Computed values

[r²SCAN+rVV10] H adsorbed on clean Ni(110), coverage 17.7 nm⁻², periodic surface cell, 0.68 nm² in area (remark: its electronic state is in doubt; this method missed its lab check on level shifts): work function = 5.29 eV, change in work function from the unmodified surface = 0.98 eV
[transition-state theory on r²SCAN+rVV10] amorphous WO3 with 4.1 OH per nm² (a model of tungsten's native oxide), acetic acid adsorbed, 1.46 nm² cell (remark: not checked against measurements; one patch of a glass that a learned potential made): Arrhenius activation energy of molecular desorption (250 °C) = 1.04 eV, log10 of the prefactor of molecular desorption in s⁻¹ (250 °C) = 17.7, log10 of the rate constant of molecular desorption in s⁻¹ (150 °C) = 5.2, log10 of the rate constant of molecular desorption in s⁻¹ (250 °C) = 7.6, log10 of the rate constant of molecular desorption in s⁻¹ (350 °C) = 9.2, log10 of the rate constant of molecular desorption in s⁻¹ (450 °C) = 10.4
[rev-vdW-DF2] c-CH2CHCHCHCHCH/Ir(111): shortest bond from adsorbate C to surface Ir = 2.14 Å, longest C-C bond length within the adsorbate = 1.51 Å
[PBEsol on rescaled r²SCAN geometries (VASP)] cubic Si (Fd-3m), As substituting for Si at an extrinsic stacking fault (ESF) on (111), q = 0, with its own carrier (heavy-doping limit), referenced to the same site in the bulk (remark: not checked against measurements): site energy (1.2 Å from the fault's middle, in cubic stacking) = 0.010 eV, site energy (2.0 Å from the fault's middle, in hexagonal stacking) = -0.005 eV, site energy (5.1 Å from the fault's middle, in cubic stacking) = -0.008 eV
[RPBE on r²SCAN geometries] Al (Fm-3m), V on Al's site at the coherent twin boundary on (111) (remark: not checked against measurements; the reference site may not be converged; this method finds another magnetic state): segregation energy (on the site nearest the fault plane, negative if bound) = -0.007 eV
[B2GP-PLYP-D3(BJ)//ωB97X-D3(BJ)] gas-phase dissociation SiH2(NsBu2) → SiH(NsBu2) + H (remark: not checked against measurements): bond dissociation energy at 0 K = 2.12 eV
[HSE06-D3(BJ)//r²SCAN+rVV10] a-SiO2 with 4.1 Si-CH3 groups/nm², etch step (*O)2Si(CH3)2 + H2O(g) → (*O)2Si(CH3)(OH) + CH4(g) (H2O replacing CH3), 1.45 nm² slab cell, reaction at the Si with starting bonds of 1.64 and 1.65 Å to O and 1.84 and 1.85 Å to C, of which the 1.85 Å one is cleaved (remark: not checked against measurements; one patch of a glass that a learned potential made; one site of one small amorphous model): adsorption energy before reaction (negative if bound) = -0.34 eV, reaction energy (from the separated reactants to the separated products, at the best site found) = -1.77 eV
[harmonic transition-state theory on RPBE//rev-vdW-DF2] surface step CH2C(O)CHC(CH)O* + O* → CH2C(O)CHC(C)O* + OH* on the (10-11) face of ruthenium: log10 of the forward rate constant in s⁻¹ (200 °C, per site at unit coverages) = -0.6, log10 of the forward rate constant in s⁻¹ (300 °C, per site at unit coverages) = 1.8, log10 of the forward rate constant in s⁻¹ (400 °C, per site at unit coverages) = 3.5, log10 of the backward rate constant in s⁻¹ (300 °C, per site at unit coverages) = 3.5
[DFT-r2SCAN] amorphous Ga-Zn mixed oxide with a molar Ga-to-Zn ratio of 1:1, Ga atom (with a share of the trapped electrons; neighbours O at 1.86, 1.87 and 1.88 Å; nearest metal Ga at 2.51 Å; 1.59 Å from the defect) at an O vacancy (charge 0; the missing O was bonded to 2 Ga and 2 Zn; nearest metals Ga at 1.4 Å, Ga at 1.6 Å, Zn at 2.3 Å, Zn at 2.8 Å and Zn at 2.9 Å) (remark: not checked against measurements; a learned potential made the glass; with the core hole its sign may differ): initial-state Ga 1s binding-energy shift (relative to its element's mean in the defect-free film) = -0.01 eV, initial-state Ga 1s binding-energy shift (relative to the same atom without the defect) = 0.19 eV
[ωB97X-D3(BJ)] gas-phase reaction Hf(N(CH3)2)3Cp + cyclo[NHSiH2NHSiH2] → Hf(cyclo[NSiH2NHSiH2])(N(CH3)2)2Cp + HN(CH3)2, second reactant: a molecular model of a silazane ring of two Si; surface modeled: silicon nitride: Hf-N distance (new bond in the first product) = 2.07 Å, Hf-N Mayer bond order (new bond in the first product) = 0.98, Hirshfeld charge on the Hf in the first product = 0.65 e, H-N distance (new bond in the second product) = 1.01 Å, H-N Mayer bond order (new bond in the second product) = 0.98
[r²SCAN with semicore states] amorphous In-Zn mixed oxide with a molar In-to-Zn ratio of 1:1, In atom (bonded to 5 O at 2.08 to 2.27 Å), pristine, quenched model 3 (remark: such values missed their lab check, which had only other elements; a learned potential made the glass): quadrupole coupling C_Q of ¹¹⁵In = -140 MHz
[DFT-HSE06] wurtzite Al0.67Sc0.33N alloyed with Mg and Ti at 8.33% and 8.33% of the cation sites, respectively, no applied stress, one SQS realization with cell contents Al24Sc16Ti4Mg4N48 (remark: this method missed its lab check): calculated band gap (counting any defect levels) = 3.16 eV